Calculated properties

With r²SCAN+rVV10 with HSE06 band edges, we obtain for V_Mo in 2H-molybdenum(IV) telluride a number of unpaired electrons in the +1 charge state of 1, a number of unpaired electrons in the 0 charge state of 4, a number of unpaired electrons in the -1 charge state of 3 and a number of unpaired electrons in the -2 charge state of 2.

Calculations on interstitial Se in Sr4Se3S (space group P4/mmm) with r²SCAN+rVV10 with HSE06 band edges yield a number of unpaired electrons in the +2 charge state of 0.00, a number of unpaired electrons in the +1 charge state of 1, a number of unpaired electrons in the 0 charge state of 0.00 and a number of unpaired electrons in the -2 charge state of 0.00.

With r²SCAN with HSE06 band edges, we obtain for As_O in sapphire (aluminum(III) oxide) (remark: further charges may be stable) a number of unpaired electrons in the +3 charge state of 0.00, a number of unpaired electrons in the +2 charge state of 1, a number of unpaired electrons in the +1 charge state of 0.00, a number of unpaired electrons in the 0 charge state of 1 and a number of unpaired electrons in the -1 charge state of 0.00.

With r²SCAN with HSE06 band edges, we obtain for V_Ga in zinc gallium oxide (space group No. 74) (Wyck. 4e, frac. coords [0, 0.25, 0.63]) a number of unpaired electrons in the -2 charge state of 1 and a number of unpaired electrons in the -3 charge state of 0.00.

Calculations on N_O in barium cadmium tantalate (space group No. 164) (Wyck. 3e, frac. coords [0.5, 0, 0]) with r²SCAN with HSE06 band edges (remark: further charges may be stable) yield a number of unpaired electrons in the +3 charge state of 0.00, a number of unpaired electrons in the +2 charge state of 1, a number of unpaired electrons in the 0 charge state of 1 and a number of unpaired electrons in the -1 charge state of 0.00.

Calculations on Li_Mg in triclinic dimagnesium diborate (Wyckoff site 2i, x = 0.27, y = 0.63, z = 0.9) with r²SCAN with HSE06 band edges (remark: further charges may be stable) yield a number of unpaired electrons in the 0 charge state of 1 and a number of unpaired electrons in the -1 charge state of 0.00.

With r²SCAN+rVV10 with HSE06 band edges, we obtain for Pb_Tl in Li3TlTiS4 (space group No. 215) (remark: further charges may be stable) a number of unpaired electrons in the +1 charge state of 0.00 and a number of unpaired electrons in the 0 charge state of 1.

Calculations on Ag_Cd in zincblende cadmium(II) selenide with r²SCAN+rVV10 with HSE06 band edges (remark: further charges may be stable) yield a number of unpaired electrons in the 0 charge state of 1 and a number of unpaired electrons in the -1 charge state of 0.00.

Calculations on V_Cd in MgCdSe2 (space group No. 160) with r²SCAN+rVV10 with HSE06 band edges yield a number of unpaired electrons in the +2 charge state of 0.00, a number of unpaired electrons in the -1 charge state of 1 and a number of unpaired electrons in the -2 charge state of 0.00.

Calculations on S_i in B3 magnesium monosulfide with r²SCAN with HSE06 band edges yield a number of unpaired electrons in the +2 charge state of 0.00, a number of unpaired electrons in the +1 charge state of 1, a number of unpaired electrons in the 0 charge state of 0.00 and a number of unpaired electrons in the -2 charge state of 0.00.

With r²SCAN with HSE06 band edges, we obtain for N_O in calcium ethanedioate (space group No. 53) (Wyckoff site 8i, x = 0.18, y = 0.05, z = 0.39) a number of unpaired electrons in the +1 charge state of 0.00, a number of unpaired electrons in the 0 charge state of 1 and a number of unpaired electrons in the -1 charge state of 0.00.

With r²SCAN with HSE06 band edges, we obtain for Vac_Ag in Ag2VO2(AsO4) (space group No. 2) (Wyckoff site 2i, x = 0.11, y = 0.39, z = 0.21) (remark: further charges may be stable) a number of unpaired electrons in the 0 charge state of 1 and a number of unpaired electrons in the -1 charge state of 0.00.

With r²SCAN with HSE06 band edges, we obtain for V_Bi in BiRhSe (space group No. 198) a number of unpaired electrons in the +2 charge state of 1, a number of unpaired electrons in the +1 charge state of 0.00 and a number of unpaired electrons in the 0 charge state of 1.

With r²SCAN with HSE06 band edges, we obtain for W_i in gallium monoarsenide a number of unpaired electrons in the +2 charge state of 2, a number of unpaired electrons in the +1 charge state of 1 and a number of unpaired electrons in the 0 charge state of 0.00.

With r²SCAN with HSE06 band edges, we obtain for C_N in InAl3N4 (space group No. 8) (position 2a, x/a = 0.69, y/b = 0, z/c = 0.69) a number of unpaired electrons in the +1 charge state of 2, a number of unpaired electrons in the 0 charge state of 1 and a number of unpaired electrons in the -1 charge state of 0.00.

Calculations on Vac_V in Ca2VO4Cl (space group No. 57) with r²SCAN with HSE06 band edges (remark: further charges may be stable) yield a number of unpaired electrons in the -4 charge state of 1 and a number of unpaired electrons in the -5 charge state of 0.00.

With r²SCAN+rVV10 with HSE06 band edges, we obtain for N_Se in Mg2P2Se6 (space group No. 148) a number of unpaired electrons in the 0 charge state of 1 and a number of unpaired electrons in the -1 charge state of 0.00.

With r²SCAN with HSE06 band edges, we obtain for K_Ba in BaAl4O7 (space group No. 62) (remark: further charges may be stable) a number of unpaired electrons in the 0 charge state of 1 and a number of unpaired electrons in the -1 charge state of 0.00.

With r²SCAN with HSE06 band edges, we obtain for Mg_Si in wurtz-stannite Cu2MgSiSe4 a number of unpaired electrons in the -1 charge state of 1 and a number of unpaired electrons in the -2 charge state of 0.00.